AuPd6Fe2 (space group Fmmm), (001) slab, 11.7 Å thick film by DFT-PBEsol => surface energy σ 2.10 J m-2
TaHfS2Se2 (space group P2/m) by r²SCAN+D3(BJ) => ΔEf -1.37 eV/atom
Cu6Ni5Rh (space group P2/m), (001) slab, 12.3 Å thick film by SevenNet-l3i5 (machine-learned potential) => surface energy σ 1.55 J m-2
silver thioarsenate (Ag3AsS4) (space group Pmn21), Br dopant on a S site (site 1 of 3), sublattice concentration 1/16 by hybrid DFT (HSE06) => theoretical widest DOS gap near the Fermi level EF 0.729 eV, theoretical E_LUMO − E_HOMO 0.729 eV, net magnetic moment of the simulation cell (spin only) 1 Bohr magnetons, maximum spin magnetic moment on a single atom 0.178 Bohr magnetons
LuTi2Ir2 (space group Fmmm) by DFT-PBEsol => mean atomic volume 18.5 Å^3/atom
TaPt3Ni (space group C2/c) by DFT-PBEsol => ΔEf -0.54 eV/atom
CNAS (Ca3Al3Si2NbO14), Hg dopant on an Al site, sublattice concentration 1/6 by DFT (LDA) => net magnetic moment of the simulation cell (spin only) 1 Bohr magnetons, maximum spin magnetic moment on a single atom 0.220 Bohr magnetons
LiSi2As3 (space group Imm2) by HISS+SOC => theoretical band gap 0.88 eV
rhombohedral BiFeO3 (space group R3c), Pt substituting for Fe, 1 in 8 by DFT (r2SCAN) => energy of substitution 3.95 eV
Pb4Al4Pd3Ni (space group P-43m) by DFT-PBEsol => density of states N(E) averaged over approximately EF ± 0.4 eV 0.338 states/eV per atom, energy of mixing ΔE_mix (reference states: NiAlPb and PdAlPb, both in space group F-43m) 0.349 meV/atom
K2SO3 (space group P-3m1), N substituting for O, 1 in 18 by DFT (LDA) => net magnetic moment of the simulation cell (spin only) 1 Bohr magnetons, maximum spin magnetic moment on a single atom 0.357 Bohr magnetons
A15 W3Si (space group Pm-3n), Zn substituting for Si, 1 in 8 by DFT-PBEsol => density of states N(E) averaged over approximately EF ± 0.4 eV 0.427 states/eV per atom
V7Co6 (space group R-3m) by DFT (LDA) => density of states N(E) averaged over approximately EF ± 0.4 eV 1.216 states/eV per atom
MgZn3S2Te2 (space group Pm), Se substituting for S (next to 1 Mg and 3 Zn), 1 in 8 by SCAN0 => theoretical widest DOS gap near the Fermi level EF 2.499 eV, theoretical E_LUMO − E_HOMO 2.499 eV
CdTlSbBr6 (space group P312), (11-20) slab, 3.6 Å thick film by rev-vdW-DF2 => VBM depth below vacuum 6.51 eV
AlMnCr (space group I4mm), (100) slab, 5.7 Å thick film by DFT-PBEsol (remark: doubtful: the cell's symmetry or starting geometry may have kept it from a lower structure) => surface energy σ 3.20 J m-2